Simulation summary

HfZr2TiN (P4/mmm) / r²SCAN / unscreened plasma energy of free electrons 4.32 eV / least unscreened plasma energy over polarisations 3.78 eV / lowest plasmon 8.75 eV / sunlight absorbed by an opaque piece 42 % / daylight through a 10 nm film 23 % / width of hyperbolic range 0.00 eV
YNb$_3$(PO$_4$)$_6$ (R3, no. 146) / r2SCAN shifted to the HSE06 gap / refractive index at 589 nm (across c) 1.81 / refractive index at 589 nm (along c) 1.80
Au$_2$SeBr$_6$ (C2/c, no. 15) / r2SCAN+rVV10 / theoretical band gap 1.24 eV
Gd$_3$ScO$_6$ (Cmc2$_1$, no. 36) / r²SCAN / energy above hull 58 meV/atom / cohesive energy 7.02 eV/atom / density 7.23 g/cm³
Fe$_3$Ni$_5$ (Cmmm, no. 65) / r²SCAN / elastic constant (C11) 296 GPa / elastic constant (C12) 155 GPa / elastic constant (C13) 165 GPa / elastic constant (C22) 270 GPa / elastic constant (C23) 173 GPa / elastic constant (C33) 263 GPa
Rb2NaI3 (Immm) / r2SCAN+rVV10 / mean Bader basin volume (Rb) 29.8 Å³ / mean Bader basin volume (Na) 11.4 Å³ / mean Bader basin volume (I) 62.2 Å³
Na$_2$Ru(OH)$_6$ (P$\bar{3}$, no. 147) / r2SCAN+rVV10 / field gradient Vzz (H) 3.78 ×10²¹ V/m² / field gradient's asymmetry (H) 0.04 / quadrupole coupling size (H) 0.261 MHz / highest NQR line (H) 0.198 MHz
FeRh$_3$Ga$_4$ (P4/mmm, no. 123) / r2SCAN + spin-orbit coupling / magnetic anisotropy constant 0.25 MJ/m³ / magnetic anisotropy energy 0.17 meV per magnetic atom
Ti$_4$C$_2$AsTe (P$\bar{6}$m2, no. 187) / r²SCAN (remark: metallic, and in good metals electrons carry most of the heat) / bulk over shear modulus 1.58 / longitudinal sound speed 7.03 km/s / transverse sound speed 4.11 km/s / mean sound speed 4.56 km/s / Debye temperature 561 K / minimum lattice thermal conductivity 1.4 W/(m K)
C2H11N9O8 (Cc) / HSE / theoretical band gap 4.68 eV
SrPdBi (P$\bar{6}$m2, no. 187) / r2SCAN+rVV10 / mean Bader basin volume (Sr) 19.6 Å³ / mean Bader basin volume (Pd) 27.9 Å³ / mean Bader basin volume (Bi) 34.7 Å³
Na4NpTa3N8 (R-3m), 237Np Mössbauer spectrum / r²SCAN / isomer shift against NpAl2 (Np) -37 mm/s